r2SCAN run on TiSi4C5 (R3m, no. 160), -1% uniaxial strain parallel to [1-100] finished: average electron effective mass = 0.52 m_0
SCAN+rVV10 run on AgAuPbO2 (C2/c) finished: average electron effective mass = 0.42 m_0
v2-sregTM run on 3R-MoS2, +4.5% [1-100]/[0001] shear strain (remark: doubtful) finished: average electron effective mass = 0.65 m_0 [measured: MoS2 (P63/mmc): electron mass = 0.85 m_e (approximate, electron-doped surface layer, density of order 1e13 cm-2, ARPES)]
r2SCAN+D3(BJ) run on ordered Cd0.4Zn0.6Se (I-4m2, no. 119) finished: average electron effective mass = 0.11 m_0
r2SCAN run on ordered Cd0.75Zn0.25Te (R3m, no. 160) finished: average electron effective mass = 0.10 m_0
HSE06+D3(BJ) run on C7H3AtN4 (P21), at 1.5 GPa (remark: doubtful) finished: average electron effective mass = 5.53 m_0
EV93 run on RbCdCl2Br (P4/mmm), +2% uniaxial strain along [001] finished: average electron effective mass = 0.26 m_0
HSE06 run on vacancy-ordered double perovskite Rb2SeBr6 (Fm-3m, no. 225) finished: average electron effective mass = 0.41 m_0
TASK run on ScNaSSe (R3m, no. 160) finished: average electron effective mass = 0.73 m_0
r2SCAN run on Cu3BrI2 (Imm2, no. 44) finished: average electron effective mass = 0.19 m_0
HSE06 run on ordered LaCd0.5Zn0.5BiO (P-4m2, no. 115) finished: average electron effective mass = 1.12 m_0
rSCAN run on TeI4 (I41/amd) finished: average electron effective mass = 1.13 m_0
r2SCAN run on BaSBr (Immm, no. 71) finished: average electron effective mass = 0.87 m_0
PBEsol run on AuLiCl2 (R-3m, no. 166) finished: average electron effective mass = 0.56 m_0
GLLB-SC run on B6As5Sb (Pm), -3% biaxial strain in the (100) plane, other dimensions held finished: average electron effective mass = 0.31 m_0
GAM run on AgLaSeTe (R-3m, no. 166) finished: average electron effective mass = 2.99 m_0
EV93 run on Mg2Hg3ZnS6 (P3m1), at 2 GPa finished: average electron effective mass = 0.18 m_0
GLLB-SC run on ordered GaP0.875Sb0.125 (I-42m, no. 121) finished: average electron effective mass = 0.37 m_0
HLE17 run on 1T-HfSe2 (P-3m1, no. 164), uniaxial [1-100] strain of +4.5%, laterally clamped finished: average electron effective mass = 0.59 m_0
BLYP run on corundum-type In2O3 finished: average electron effective mass = 0.10 m_0 [measured: In2O3 (Ia-3): electron mass = 0.3 m_e (crystalline)]
HISS run on Pb3BeSSe3 (Cm) finished: average electron effective mass = 0.40 m_0
r2SCAN run on Cu2Ga4S6IBr (P1), at 4.5 GPa (remark: doubtful) finished: average electron effective mass = 0.29 m_0
r2SCAN+D3(BJ) run on C7H8N4Te (P21), -3% biaxial strain in the (010) plane, other dimensions held (remark: doubtful) finished: average electron effective mass = 3.84 m_0
r2SCAN run on InBN2 (P3m1) finished: average electron effective mass = 0.20 m_0
SG4 run on C2H5O3Re (P21/c), at 1.5 GPa (remark: doubtful) finished: average electron effective mass = 5.39 m_0
HSE06 run on PtZnF6 (P-31c, no. 163) finished: average electron effective mass = 1.39 m_0
GLLB-SC run on CdPbS2 (P3m1, no. 156), at 2 gigapascals finished: average electron effective mass = 0.45 m_0
rev-vdW-DF2 run on C4H20B4Br2N2O6 (P-1, no. 2), at 3 gigapascals (remark: doubtful) finished: average electron effective mass = 7.47 m_0
PBEsol run on Ba3GeS4 (P4/mmm, no. 123) finished: average electron effective mass = 0.26 m_0
AM05 run on rhombohedral CuScO2, +4.5% isotropic strain within the (0001) plane finished: average electron effective mass = 0.75 m_0
r2SCAN run on NbRb3Se3Te (Cc, no. 9) finished: average electron effective mass = 1.08 m_0
mTASK run on Rb2SiAsP (Ima2, no. 46) finished: average electron effective mass = 0.97 m_0